- the transition state of the gas-phase ligand exchange TaHI4 + SiH4 → TaH2I3 + SiH3I, singlet path: ωB97X-D3(BJ) r(Si–I) for the bond being formed 2.66 Å, MBO of the forming Si–I bond 0.70
- ordered In₀.₂₅Al₀.₇₅P (space group #215), Fe substitutional on In, an ordered alloy: r²SCAN number of singly occupied orbitals in the 0 charge state 5, number of singly occupied orbitals in the -1 charge state 4, on-site magnetic moment of Fe in the 0 charge state, integrated over the PAW sphere 3.63 μ_B, on-site magnetic moment of Fe in the -1 charge state, integrated over the PAW sphere 3.26 μ_B
- bare Al(111) surface, C atom (bonded to 3 H and N; one of 4 alike) of intact adsorbed Hf(NEtMe)4, coverage 0.69 per nm²: r²SCAN ΔSCF on r²SCAN+rVV10 geometries (remark: its lab check passed, but had no case like this) C 1s core-level binding energy (CLBE, Fermi-level reference, aligned to one measured peak) 285.79 eV
- adsorbed Co(CO)₃(NO) on CoAl(110) (mixed Al/Co termination, CO precoverage 4.4 nm⁻²), 0.91 nm² cell: rev-vdW-DF2 total net Bader charge summed over the adsorbate atoms -1.57 e, work function change upon adsorption, ΔΦ 0.02 eV, highest-frequency harmonic mode of the adsorbate 2050 cm-1